Task: estimate the HSE06 result for tetragonal NbIr$_{2}$Cu [I4/mmm].
Answer: DOS within ~0.4 eV of E$_{F}$ 0.375 states/eV per atom, arithmetic mean of the Voigt and Reuss shear moduli 112.9 GPa, isotropic Young's modulus in the Voigt–Reuss–Hill (VRH) scheme 298.2 GPa, single-crystal elastic constant C11 377.9 GPa, single-crystal elastic constant C12 195.2 GPa and single-crystal elastic constant C13 248.0 GPa

Q: What does PBEsol give for tetragonal scheelite bismuth vanadate?
A: The single-crystal elastic constant C44 is 46.51 GPa, the Poisson's ratio ν$_{H}$ in the Hill approximation is 0.342, the polycrystalline longitudinal sound velocity is 5.336 km/s, the polycrystalline transverse sound velocity is 2.613 km/s and the θ$_{D}$ from the mean sound velocity is 375.7 K.

Task: estimate the rVV10 result for trigonal Nb$_{2}$Mo$_{2}$S$_{3}$Se$_{5}$ [P3m1].
Answer: DOS within ~0.4 eV of E$_{F}$ 0.458 states/eV per atom

Task: estimate the r2SCAN+SOC result for hexagonal WNi$_{7}$ [P$\bar{6}$m2] (remark: doubtful: the average over energy may be far from the value at the Fermi level itself, and can even change the other way).
Answer: DOS within ~0.4 eV of E$_{F}$ 1.234 states/eV per atom

Q: What does PBEsol give for monoclinic Sr$_{3}$Au$_{2}$Sn$_{2}$Pb$_{2}$ [Cm]?
A: The bulk modulus B is 46 GPa.

Task: estimate the MS-PBEl result for orthorhombic Ta$_{2}$W$_{3}$Al$_{6}$ [Amm2] (remark: doubtful: it includes the strain energy of another functional's geometry).
Answer: mixing energy relative to Ta$_{5}$Al$_{6}$ and W$_{5}$Al$_{6}$ in the Cmmm structure -5.589 meV/atom

Q: What does PBEsol give for a (1 1 0)-oriented cubic MoMnAs surface [F$\bar{4}$3m] (11.9 Å film)?
A: The net magnetization is 0.14 μB per atom.

Task: estimate the HSE06 result for monoclinic Na$_{2}$ScSbSe$_{2}$S$_{2}$ [P2/m].
Answer: calculated E$_{gap}$ 1.82 eV

Q: What does PBEsol give for AuCu2Zn [I4/mmm]?
A: The DOS within ~0.2 eV of E$_{F}$ is 0.286 states/eV per atom, the mean magnitude of the group velocity on the Fermi surface is 11.51 10⁵ m/s, the arithmetic mean of the Voigt and Reuss shear moduli is 38.28 GPa, the isotropic Young's modulus in the Voigt–Reuss–Hill (VRH) scheme is 106.1 GPa, the single-crystal elastic constant C11 is 180.6 GPa and the single-crystal elastic constant C12 is 144.5 GPa.

Q: What does PBEsol give for the neutral antimony vacancy in pyrochlore mercury pyroantimonate (44-atom cell)?
A: The DOS within ~0.4 eV of E$_{F}$ is 0.412 states/eV per atom.

Q: What does HSE06 give for a (11$\bar{2}$0)-oriented rhombohedral In$_{2}$AuCoSb$_{2}$ surface [R$\bar{3}$m] (8.9 Å film)?
A: The vacuum work function is 4.52 eV.

Q: What does r2SCAN+rVV10 give for a neutral B vacancy in Ga2AlBAs4 [R3m] (72-atom cell, from the pure elements) (remark: doubtful)?
A: The E$_{form}$ is 0.55 eV.

Q: What does r2SCAN give for a neutral Ni-on-Rh antisite in Mg3Rh2NiIn3 [P-62m] (27-atom cell)?
A: The DOS within ~0.4 eV of E$_{F}$ is 0.453 states/eV per atom.

Task: estimate the HSE06 result for a (1 0 0)-oriented tetragonal Y$_{2}$ScAu$_{2}$ surface [P4/mbm] (11.9 Å film) (remark: doubtful: it includes the strain energy of another functional's geometry).
Answer: surface energy γ 1.30 J/m²

Task: estimate the PBEsol result for BaRh2Sb [R-3m] (remark: without LO-TO splitting).
Answer: highest phonon wavenumber at q = 0 (without LO–TO splitting) 217 1/cm

Task: estimate the vdW-DF3-opt2 result for LaRh2P2 [P4/nmm] (remark: doubtful: it includes the strain energy of another functional's geometry).
Answer: formation energy per atom -1.16 eV per atom

Q: What does PBEsol give for rhombohedral Cd$_{3}$Zn$_{2}$SSe$_{4}$ [R3m]?
A: The bulk modulus B is 58 GPa.

Q: What does r2SCAN give for a neutral Sn-on-Hg antisite in BaHgSnS4 [Ama2] (28-atom cell)?
A: The average outward displacement of the defect's nearest neighbors is 0.113 Å and the maximum atomic displacement in the host lattice is 0.294 Å.

Q: What does N12 give for a (1 0 0)-oriented orthorhombic Ca$_{3}$Zn surface [Pnma] (7.9 Å film)?
A: The vacuum work function is 2.36 eV.

Q: What does r2SCAN give for a neutral Sc-on-Cu antisite in ScRhCu4 [F-43m] (24-atom cell)?
A: The DOS within ~0.4 eV of E$_{F}$ is 0.544 states/eV per atom.

Q: What does TASK give for a (1 0 0)-oriented tetragonal HfAsP surface [P4/nmm] (14.3 Å film)?
A: The DOS within ~0.2 eV of E$_{F}$ is 0.273 states/eV per atom.

Q: What does AM05 give for the neutral hafnium vacancy in trigonal HfTiSi [P31m] (27-atom cell, from the pure elements) (remark: doubtful: it includes the strain energy of another functional's geometry)?
A: The E$_{form}$ is 4.80 eV.

Q: What does r2SCAN+rVV10 give for a (0 0 1)-oriented tetragonal Hf$_{3}$Cr$_{2}$N$_{5}$ surface [I4/mmm] (10.9 Å film)?
A: The vacuum work function is 2.20 eV.

Task: estimate the PBEsol result for calcium replacing magnesium in triclinic MgMo$_{3}$S$_{4}$ [P$\bar{1}$] (1 in 4).
Answer: substitution energy -1.21 eV